| Compound | System | Theory | Remark | Result |
|---|---|---|---|---|
| freestanding ZrO<sub>2</sub> membrane with (011) faces and 4 cation layers, derived from the polar oIII polymorph (Pca2_1) | c-axis polarization, 38 Å² cell, 3 H<sub>2</sub>O added to each surface, 1 H⁺ relocated from the positively poled to the negatively poled surface | one-shot HSE06 on r2SCAN+rVV10 orbitals and geometries | not checked against measurements | surface energy (mean of both faces, relative to the crystal and free H2O at 0 K) -0.1 J/m2; energy relative to the bulk monoclinic (P21/c) phase and free H2O at 0 K 10.4 meV per cation |
| a free-standing (001) film of 5 cation layers cut from tetragonal (P42/nmc) Hf0.5Zr0.5O2 | indexed on a 3.6 × 3.6 × 5.2 Å cell, Hf and Zr in alternate planes, bare | r2SCAN on r2SCAN+rVV10 geometries | not checked against measurements; it may have no barrier to the lower form; only metastable | surface energy (mean of both faces) 1.4 J/m2; energy relative to the bulk monoclinic (P21/c) phase 567.9 meV per cation; magnitude of the difference between its faces' vacuum levels 0.01 eV |